{"formula": "Sn8RhIr5", "sg": "P1, triclinic", "xc": "PBEsol", "mean interatomic distance between iridium and its 8 nearest neighbouring atoms [Å]": 2.748}